Simulation summary

[HSE06] germanium on the zinc site with added hydrogen near the interface of a-Al₂O₃ on a-InGaZn₄O₇, a-InGaZn₄O₇ side of interface 1, d = 2.3 Å (remark: one site in one model; includes a wider rearrangement of the stack; not checked against measurements): binding energy Eb referenced to an isolated H atom, positive for a bound state, with the defect charge unchanged at +2 = 1.12 eV, Eb(H) at EF = EC of a-InGaZn₄O₇ (vs. free H atom, Eb > 0 means bound) = 2.24 eV
[HISS] O vacancy with added H near the interface of Al2O3 on GaN(0001), depth 0.8 Å in a-Al₂O₃ from interface 1 with the Ga face (0001) of GaN (remark: one site in one model; not checked against measurements): binding energy Eb referenced to an isolated H atom, positive for a bound state, with the defect charge unchanged at +1 = 3.67 eV, E_bind(H) (isolated-atom reference, exothermic positive, EF = E_CBM of GaN) = 1.91 eV
[HSE06] V_O with added H near the a-Al₂O₃/a-InGaZnO₄ interface, a-Al₂O₃ side of interface 1, d = 0.6 Å (remark: one site in one model; a lower structure may be missing; the passivant doesn't stay bonded at the defect; its depth differs with its charge; not checked against measurements): energy required to remove the H atom to a free atom, with the Fermi level at the VBM of amorphous InGaZnO₄ = 5.34 eV, binding energy of H relative to a free H atom (positive if bound), Fermi level at midgap of amorphous InGaZnO₄ = 4.03 eV, Eb(H) at EF = EC of a-InGaZnO₄ (vs. free H atom, Eb > 0 means bound) = 2.72 eV
[r2SCAN] V_O with added H near the a-Al₂O₃/a-SiO₂ interface, a-Al₂O₃ side of interface 1, d = 0.6 Å (remark: one site in one model; a lower structure may be missing; the passivant doesn't stay bonded at the defect; its depth differs with its charge; not checked against measurements): binding energy Eb referenced to an isolated H atom, positive for a bound state, with the defect charge unchanged at +2 = 0.76 eV